Simulation summary

Task: estimate the HSE06 hybrid DFT result for C incorporated on the O sublattice (C$_{\mathrm{O}}$) in hexagonal La$_2$O$_3$ (charge 0, spin 1, on the O site with 6 La at a mean 2.73 Å, about C2h symmetry, nucleus: La with 7 O at 2.36 to 2.74 Å, 5.14 Å from the atom with the most spin, mean of 4 alike) (remark: the isotropic part lacks core polarization).
Answer: smallest-magnitude principal value of the ¹³⁹La hyperfine tensor 2.38 MHz, lanthanum-139 principal hyperfine constant A$_2$ (second largest in magnitude) 2.45 MHz and principal ¹³⁹La hyperfine coupling of largest magnitude 3.41 MHz